At the HSE06 level, Sr2CrVO6 (Fm-3m) shows a magnetic moment of 0.0 μB per atom. According to G₀W₀@r²SCAN, InI (Cmcm) (start: r²SCAN) has a lowest direct E_g^QP (G0W0 from r2SCAN) of 2.02 eV and an energy difference between the lowest direct and fundamental quasiparticle gaps (G₀W₀, r²SCAN starting point) of 0.14 eV. At the r²SCAN+rVV10 level, NaHgO (I4/mmm) shows a heat of formation of -1.0 eV per atom. According to r²SCAN+U, TiRuO4 (Pbcn) has a heat of formation of -2.3 eV per atom. According to r²SCAN+rVV10, Cs2CuInCl6 (P6_3mc) has a ρ_calc of 4.06 g cm⁻³, an energy above the lowest-energy combination of other phases of 14 meV/atom and a cohesive energy E_c of 3.34 eV per atom. According to r²SCAN+rVV10, LaMg3Sb3 (R3m) has a theoretical energy gap of 0.5 eV. When TiB2 (P6/mmm) is measured, the shear modulus is 241 GPa (ceramic, ultrasonic velocity) and the Young's modulus is 540 GPa (ceramic, density 4.5 g/cm3). According to PBE, AlB2-type titanium diboride (P6/mmm) has a shear modulus of elasticity of 255.6 GPa and a modulus of elasticity in tension of 574 GPa. According to PBE, Cs3NaSn4 (Cmcm) has a magnetic moment of 0.0 μB per atom.